DFT results

Hg3 La1 Mg3 Pd6 Sr2 in #22 by AM05 (remark: doubtful: it includes the strain energy of another functional's geometry) → energy of mixing ΔE_mix (reference states: SrMgPd2Hg and LaMgPd2Hg, both in space group I-4m2) 5.163 meV/atom